First-principles data

## HfTi2VO8 (P-1)
DFT-PBEsol results
mean nearest-neighbour (NN) distance of hafnium for a coordination number of 6: 2.057 angstrom

## monoclinic HfAl4NbC6 (#12)
DFT-PBE results
mean nearest-neighbour (NN) distance of hafnium for a coordination number of 6: 2.248 angstrom
mean nearest-neighbour (NN) distance of aluminum for a coordination number of 6: 2.188 angstrom

## HfSn3Si2Ge2O16 (Pmm2)
DFT-PBEsol results
mean nearest-neighbour (NN) distance of hafnium for a coordination number of 6: 2.046 angstrom

## monoclinic HfTi2N3 (#15)
DFT-PBEsol results
mean nearest-neighbour (NN) distance of hafnium for a coordination number of 6: 2.178 angstrom

## monoclinic HfZrCl8 (#3)
r²SCAN+D3(BJ) results
mean nearest-neighbour (NN) distance of hafnium for a coordination number of 6: 2.468 angstrom
mean nearest-neighbour (NN) distance of zirconium for a coordination number of 6: 2.498 angstrom

## monoclinic CaBaHfZrO6 (#6)
DFT-r2SCAN results
mean nearest-neighbour (NN) distance of hafnium for a coordination number of 6: 2.080 angstrom
mean nearest-neighbour (NN) distance of zirconium for a coordination number of 6: 2.100 angstrom